Calculated properties

[r2SCAN+D3(BJ)-ATM] ordered ZrTa1.5Nb1.5O6 (space group #1) (remark: doubtful): electron band mass = 2.57 m_e
[GGA-PBEsol] BaB2C2 (space group #140): shear modulus (VRH average) = 83.39 GPa, VRH Young's modulus = 205.1 GPa, C11 = 310.4 GPa, C12 = 178.7 GPa, C13 = 27.31 GPa, C33 = 169.8 GPa
[HSE] LaNiSb (space group #194): mean atomic volume = 24 Å³/atom
[r²SCAN] Ti2IrPtGe2 (space group #115): volumetric mass density = 9.946 g cm⁻³, average distance from each atom to its closest neighbor = 2.560 Å, average distance between Pt and its 8 nearest neighbours = 2.590 Å, average distance between Ir and its 8 nearest neighbours = 2.556 Å
[PET-OMat-S (machine-learned potential)] NaLiSe (space group #216): heat of formation = -1.1 eV per atom
[GFN1-xTB (tight binding)] ordered WS1.25Se0.75 (space group #156), pressure: 0.5 GPa (remark: doubtful: it relaxed to a cell whose proportions differ from the given one's by over 8%): frequency of the lowest Γ-point optical mode (negative values denote imaginary frequencies) = 17.29 1/cm
[GGA-PBEsol] ScGaO3 (space group #155): orientationally averaged refractive index in the long-wavelength limit = 2.160, n_e − n_o = -0.074
[WC] Sn3PbSi2 (space group #44): density of states N(E) averaged over approximately E_F ± 0.2 eV = 0.092 states/eV per atom
[HSE] Sn3Ge8Si (space group P3m1): calculated bandgap = 0.0 eV
[LAK] Hf2Mo (space group Cmcm), +1% uniaxial strain along [010]: calculated bandgap = 0.0 eV
[r²SCAN] Ba2BiNbO6 (space group R-3), +2% biaxial strain in the (0001) plane: ε_⊥ (normal to the (0001) plane) = -1.774 %
[PET-OMat-S (machine-learned potential)] Nb2PtAu (space group #123) (remark: without LO-TO splitting): highest phonon wavenumber at q = 0 (without LO–TO splitting) = 216 1/cm
[DSH] SrMgTl2Cl6 (space group R-3): calculated bandgap = 6.7 eV
[GGA-PBEsol] ScRuNiIn (space group F-43m): mean atomic volume = 15 Å³/atom
[r²SCAN] Ba2AgCuSb2 (space group #187): frequency of the lowest Γ-point optical mode (negative values denote imaginary frequencies) = 58.58 1/cm
[r²SCAN] yttrium monosilicide (YSi) (space group #11): density of states N(E) averaged over approximately E_F ± 0.4 eV = 0.489 states/eV per atom, shear modulus (VRH average) = 70.56 GPa, VRH Young's modulus = 169.2 GPa, Poisson's ratio (Voigt–Reuss–Hill average) = 0.199, longitudinal sound speed in the polycrystalline material = 6.477 km s⁻¹, transverse acoustic velocity v_T in polycrystalline form = 3.972 km s⁻¹
[HSE] zircon-type yttrium orthovanadate, applied [001]–[100] shear of +1.5%: frequency of the lowest Γ-point optical mode (negative values denote imaginary frequencies) = 105.0 1/cm
[HSE] TiNbV4 (space group #216): heat of formation = 0.0 eV per atom
[HSE] SrIr3B2 (space group #191): heat of formation = -0.6 eV per atom
[DFT-LDA] Ba3InO (space group #221): calculated bandgap = 0.0 eV
[RS-DDH] Cs2NaAlBrF5 (space group #107): calculated bandgap = 7.8 eV
[HSE] Mg3MoO6 (space group #146): calculated bandgap = 3.8 eV
[r2SCAN+D3(BJ)] Sb3AsO4F4 (space group P1) (remark: doubtful: it relaxed to a cell whose proportions differ from the given one's by over 8%): heat of formation = -1.8 eV per atom
[GGA-PBEsol] ordered Zr0.75Ti0.25O2 (space group #215), -0.8% (001) biaxial strain: static dielectric constant = 31